When a chlorine-for-oxygen substitution complexed with a silicon-for-zirconium substitution in monoclinic zirconia (P21/c, No. 14) (charge -1, on the O site with 3 Zr at 2.05 to 2.16 Å, atom: Cl with 4 Zr at 2.55 to 3.13 Å, 1 Si at 2.68 Å and 9 O at 2.78 to 3.09 Å, part of the defect) is calculated with HSE06 ΔSCF on r2SCAN geometries (remark: such values missed their lab check, which had only other elements), the core-level Cl 2p binding-energy shift (relative to Cl on O's site at charge +1) is -1.27 eV.
We ran HSE06 on r2SCAN geometries on a Ga atom (neighbours O at 1.83, 1.84 and 1.90 Å; nearest metal Ga at 3.17 Å; 1.62 Å from the defect) with the most spin in its sphere at an O vacancy (charge +1; the missing O was bonded to 1 In and 2 Ga; nearest metals Ga at 1.6 Å, In at 2.1 Å, Ga at 2.8 Å, In at 3.4 Å and Ga at 3.5 Å) in amorphous In-Ga mixed oxide with a molar In-to-Ga ratio of 1:1 (remark: not checked against measurements; a learned potential made the glass; this method's Ga and In couplings were 30 to 70% too small in two measured radicals; the isotropic part lacks core polarization) and found that its isotropic ⁶⁹Ga hyperfine coupling is 1399 MHz, its principal ⁶⁹Ga hyperfine value (smallest in size) is 1335 MHz, its principal ⁶⁹Ga hyperfine value (middle in size) is 1340 MHz and its principal ⁶⁹Ga hyperfine value (largest in size) is 1521 MHz.
We ran DD-PBE0 on r2SCAN geometries on an Rh atom inserted into amorphous MgSiO3 (mean over the most stable site of each cell) (remark: not checked against measurements; a learned potential made the glass) and found that its transition level above valence band (+3/+2) is 2.67 eV, its transition level above valence band (+2/+1) is 3.24 eV, its transition level above valence band (+1/0) is 5.14 eV and its transition level above valence band (0/-1) is 5.42 eV.
When interstitial H near the interface of SiO2 on relaxed Si0.25Ge0.75(001) (d = 0.6 Å from interface 2 into Si0.25Ge0.75, q = +1: 2 Si neighbours, q = -1: 1 Si neighbours) is calculated with TASK (remark: one site in one model; its rebonding leaves an atom further out short of a bond; the same calculation in HSE06 missed its lab check), the transition level above valence band of Si0.25Ge0.75 (+1/-1) is 0.12 eV.
When an N vacancy near the interface of Si3N4 on the polar faces of Al0.25Ga0.75N (5.0 Å into a-Si3N4 from interface 1, where Si3N4 meets the metal-polar (0001) face of Al0.25Ga0.75N, site with 3 bonds to Si) is calculated with HSE06 (remark: one site in one model; includes a wider rearrangement of the stack; this method missed its lab check), the vertical level above valence band of Al0.25Ga0.75N (charge +1 to 0) is 3.91 eV, the relaxation energy after the vertical transition (charge +1 to 0) is 1.29 eV, the vertical level above valence band of Al0.25Ga0.75N (charge 0 to +1) is 1.55 eV, the relaxation energy after the vertical transition (charge 0 to +1) is 1.07 eV and the mass-weighted displacement ΔQ between the charge states (+1/0) is 3.0 amu^½ Å.
When a boron substitutional complexed with a tellurium substitutional in c-silicon (charge 0, spin 1/2, about Cs symmetry, nucleus: Si with 3 Si at 2.33 to 2.34 Å and 1 Te at 2.66 Å, with the most spin, mean of 2 alike) is calculated with DD-PBE0 on HSE06 geometries (remark: the cell is far too small for this state; sensitive to the k-mesh), the net spin on the atom (in its Voronoi cell) is 0.079 electrons.
We ran ωB97M-V//r2SCAN+rVV10 on the ligand transfer F* + B(CH3)3 → CH3* + BF(CH3)2, which hands CH3 to a top Al atom (originally bonded to 2 O and 2 F) on F-terminated α-Al2O3(0001) (10.2 F/nm²) (in-plane supercell area: 1.37 nm2) (remark: r2SCAN+rVV10 missed its lab check on barriers; the starting site has a lower form) and found that its activation barrier (from the adsorbed state) is 0.39 eV, its transition-state energy (relative to the separated reactants) is -0.01 eV and its reverse barrier (from the adsorbed products) is 0.25 eV.
We ran PBEsol at r2SCAN's lattice on a scandium-for-silicon substitution complexed with antisite silicon on the carbon sublattice in 4H-silicon carbide (4H polytype, charge +3, Cs symmetry, local vibrational mode: the 2nd highest of 3, mostly of atoms other than the defect's Si, in a phonon gap) (remark: its lab check passed, but had no case like this) and found that its harmonic wavenumber is 683 cm-1.